Simulation summary

Q: What does HSE give for MgSb2S4 [Pnma]?
A: The calculated least direct gap is 1.97 eV and the calculated band gap with spin-orbit coupling is 1.93 eV.

Q: What does HSE06+D3 give for chalcopyrite InAlAs2?
A: The volume is 24.5 Å³ per atom.

Task: estimate the HSE result for KTl3(SeO3)2 [C2/m].
Answer: calculated band gap 3.68 eV

Q: What does r2SCAN+rVV10 give for Na2Li2Ru7Ga2Al6 [P4/nmm] (no spin)?
A: The density is 5.61 g/cm³, the cohesive energy is 4.75 eV/atom and the states at Fermi level is 0.644 per eV per atom.

Q: What does r2SCAN+rVV10 give for Mg7Sc14Zr2Te28Se4 [Cmm2]?
A: The magnetic moment is 0.00 μB per atom.

Task: estimate the r²SCAN result for CoRh2 [P-6m2].
Answer: formation energy 0.02 eV per atom

Task: estimate the r2SCAN+rVV10 result for KLa3Ga4 [Pmmn].
Answer: formation energy -0.60 eV per atom

Task: estimate the r²SCAN result for Y6Hf7P14 [R-3].
Answer: formation energy -1.56 eV per atom

Q: What does the study of adsorption in HSE06+D4 (starting from r2SCAN's structures) give for a (0001)-oriented NaZr3O2N2 surface [R-3m]?
A: The adsorption energy of CO by HSE06+D4 is -0.33 eV.

Q: What does r²SCAN give for La2Cu3O2 [P-3m1]?
A: The volume is 17.5 Å³ per atom.

Q: What does r²SCAN give for a (111)-oriented La3RhC4 surface [C2/m]?
A: The work function is 2.70 eV.

Task: estimate the GGA-PBEsol result for the (001) surface of Nb2AuN [Cmcm].
Answer: work function 4.12 eV

Task: estimate the HSE result for Yb5Te4S [R-3m].
Answer: calculated band gap 0.81 eV

Task: estimate the r²SCAN result for LiCu3Si [Cmcm].
Answer: density 6.50 g/cm³, energy above competing phases 32 meV/atom, cohesive energy 3.74 eV/atom and states at Fermi level 0.23 per eV per atom

Task: estimate the r2SCAN+rVV10 result for Co2SnAs [P21/c].
Answer: bulk modulus 140 GPa

Task: estimate the r2SCAN+rVV10 result for Bi4MgS7 [Cm].
Answer: calculated least direct gap 1.12 eV